formula & system & theory & C_Q(¹⁷O) [MHz] & atomic spin population (Voronoi partitioning) [electrons] \\
\hline
alpha-quartz SiO2 & Pt in an interstitial position, charge +1, spin 1/2, about C2 symmetry, nucleus: O with 2 Si at 1.61 to 1.63 Å, 2.67 Å from the atom with the most spin, mean of 2 alike & r²SCAN on HSE06 geometries & -5.35 & 0.024 \\